According to rev-vdW-DF2, P in place of one Si atom 1.5 Å below the Si-terminated CoSi2(111) surface has a height of P above the clean surface's top atoms of -1.46 Å, a displacement of P from the lattice site of 0.00 Å, a distance from P to the nearest Co of 2.25 Å, a distance from P to the nearest Si of 2.66 Å, a Bader charge of P of -0.31 e and a largest displacement of a host atom of 0.07 Å.
According to rev-vdW-DF2, P substituting for one Mo atom 4.0 Å beneath the stepped Mo(321) surface has a height of P above the clean surface's top atoms of -4.08 Å, a displacement of P from the lattice site of 0.07 Å, a distance from P to the nearest Mo of 2.65 Å, a Bader charge of P of -0.86 e and a largest displacement of a host atom of 0.13 Å.
At the rev-vdW-DF2 level, a single phosphorus atom substituted into the rhodium lattice 3.7 Å beneath the (100) face shows a height of P above the clean surface's top atoms of -3.69 Å, a displacement of P from the lattice site of 0.05 Å, a distance from P to the nearest Rh of 2.62 Å, a Bader charge of P of -0.04 e and a largest displacement of a host atom of 0.04 Å.
According to rev-vdW-DF2, P in place of one Si atom in the top plane of the Si-terminated C49-TiSi2(021) surface (axes a < c < b) (remark: the real surface would probably be partly covered by its own adatoms) has a height of P above the clean surface's top atoms of -0.11 Å, a displacement of P from the lattice site of 0.11 Å, a distance from P to the nearest Si of 2.27 Å, a distance from P to the nearest Ti of 2.59 Å, a Bader charge of P of -1.18 e and a largest displacement of a host atom of 0.05 Å.
According to rev-vdW-DF2, the P_Si defect in the topmost plane of the Si-terminated (110) surface of Mo3Si has a height of P above the clean surface's top atoms of -0.07 Å, a displacement of P from the lattice site of 0.07 Å, a distance from P to the nearest Mo of 2.45 Å, a Bader charge of P of -0.87 e and a largest displacement of a host atom of 0.06 Å.
According to rev-vdW-DF2, a single P-for-Cu substitution in the uppermost atomic plane of Cu(111) has a height of P above the clean surface's top atoms of 0.01 Å, a displacement of P from the lattice site of 0.01 Å, a distance from P to the nearest Cu of 2.53 Å, a Bader charge of P of -0.48 e and a largest displacement of a host atom of 0.03 Å.
At the rev-vdW-DF2 level, substitutional P on one Al site 1.1 Å below the Al-terminated Al3Ta(110) surface shows a height of P above the clean surface's top atoms of -1.09 Å, a displacement of P from the lattice site of 0.04 Å, a distance from P to the nearest Ta of 2.59 Å, a distance from P to the nearest Al of 2.78 Å, a Bader charge of P of -1.36 e and a largest displacement of a host atom of 0.14 Å.
At the rev-vdW-DF2 level, P_Nb in NbSi2(10-12) (Si-terminated, site depth 3.3 Å) (P does not stay on-site when relaxed) (remark: metastable, as a structure with a displaced host atom lies lower) shows a height of P above the clean surface's top atoms of -3.17 Å, a displacement of P from the lattice site of 0.94 Å, a distance from P to the nearest Si of 2.33 Å, a distance from P to the nearest Nb of 2.68 Å, a Bader charge of P of -1.16 e and a largest displacement of a host atom of 0.50 Å.
At the rev-vdW-DF2 level, substitutional P on one Si site 4.5 Å below the Si-terminated IrSi(011) surface (axes chosen so that b < a < c) shows a height of P above the clean surface's top atoms of -4.46 Å, a displacement of P from the lattice site of 0.15 Å, a distance from P to the nearest Ir of 2.36 Å, a distance from P to the nearest Si of 2.80 Å, a Bader charge of P of 0.14 e and a largest displacement of a host atom of 0.21 Å.
According to rev-vdW-DF2, P in place of one Si atom 3.1 Å below the Ni-terminated δ-Ni2Si(100) surface (axes b < a < c) has a height of P above the clean surface's top atoms of -3.02 Å, a displacement of P from the lattice site of 0.09 Å, a distance from P to the nearest Ni of 2.27 Å, a Bader charge of P of -0.20 e and a largest displacement of a host atom of 0.10 Å.
At the rev-vdW-DF2 level, substitutional P on one Si site 5.1 Å below the Si-terminated PtSi(011) surface (axes chosen so that b < a < c) shows a height of P above the clean surface's top atoms of -5.03 Å, a displacement of P from the lattice site of 0.02 Å, a distance from P to the nearest Pt of 2.43 Å, a distance from P to the nearest Si of 2.93 Å, a Bader charge of P of 0.14 e and a largest displacement of a host atom of 0.05 Å.
At the rev-vdW-DF2 level, Si-terminated tetragonal MoSi2(112) with subsurface interstitial P (P in its lowest-energy position at 2.15–4.3 Å depth, 1.2 atoms nm⁻²) (remark: metastable, as a structure with a displaced host atom lies over 1 eV lower) shows a height of P above the clean surface's top atoms of -3.91 Å, a distance from P to the nearest Si of 2.16 Å, a distance from P to the nearest Mo of 2.23 Å and a Bader charge of P of -1.46 e.
At the rev-vdW-DF2 level, P in place of one Ru atom in the top plane of the Ru(0001) surface shows a height of P above the clean surface's top atoms of -0.14 Å, a displacement of P from the lattice site of 0.14 Å, a distance from P to the nearest Ru of 2.50 Å, a Bader charge of P of -0.35 e and a largest displacement of a host atom of 0.06 Å.
At the rev-vdW-DF2 level, substitutional P on one Si site 4.2 Å below the Si-terminated TaSi2(10-12) surface shows a height of P above the clean surface's top atoms of -4.18 Å, a displacement of P from the lattice site of 0.03 Å, a distance from P to the nearest Ta of 2.53 Å, a distance from P to the nearest Si of 2.60 Å, a Bader charge of P of -0.94 e and a largest displacement of a host atom of 0.08 Å.
At the rev-vdW-DF2 level, a single P-for-Al substitution 2.1 Å under the mixed Al–Co termination of CoAl(110) shows a height of P above the clean surface's top atoms of -2.15 Å, a displacement of P from the lattice site of 0.04 Å, a distance from P to the nearest Co of 2.23 Å, a Bader charge of P of -0.39 e and a largest displacement of a host atom of 0.18 Å.
According to rev-vdW-DF2, Al/Sc-terminated Al3Sc(111) with one Sc atom 2.6 Å below the surface replaced by P (P does not stay on-site when relaxed) has a height of P above the clean surface's top atoms of -1.74 Å, a displacement of P from the lattice site of 1.19 Å, a distance from P to the nearest Al of 2.43 Å, a distance from P to the nearest Sc of 2.83 Å, a Bader charge of P of -2.05 e and a largest displacement of a host atom of 0.34 Å.
At the rev-vdW-DF2 level, P* on Al-terminated RuAl(100) (1.4 phosphorus atoms per square nanometre, energetically most favourable site) shows a height of P above the clean surface's top atoms of 1.45 Å, a distance from P to the nearest Al of 2.49 Å, a distance from P to the nearest Ru of 2.79 Å and a Bader charge of P of -1.70 e.
At the rev-vdW-DF2 level, a single P-for-Si substitution 5.1 Å under the mixed Si–Ti termination of Ti5Si3(0001) shows a height of P above the clean surface's top atoms of -5.16 Å, a displacement of P from the lattice site of 0.06 Å, a distance from P to the nearest Ti of 2.52 Å, a distance from P to the nearest Si of 3.06 Å, a Bader charge of P of -1.73 e and a largest displacement of a host atom of 0.07 Å.
At the rev-vdW-DF2 level, the P adatom on the mixed Ni/Si-terminated NiSi(010) surface (axes b < a < c, 1.7 P atoms/nm², most stable site) shows a height of P above the clean surface's top atoms of 1.27 Å, a distance from P to the nearest Si of 2.22 Å, a distance from P to the nearest Ni of 2.26 Å and a Bader charge of P of -0.85 e.
At the rev-vdW-DF2 level, the Al/Rh-terminated (110) face of RhAl with one phosphorus atom substituted at a top-layer aluminum site shows a height of P above the clean surface's top atoms of -0.05 Å, a displacement of P from the lattice site of 0.05 Å, a distance from P to the nearest Rh of 2.49 Å, a distance from P to the nearest Al of 3.02 Å, a Bader charge of P of -0.19 e and a largest displacement of a host atom of 0.10 Å.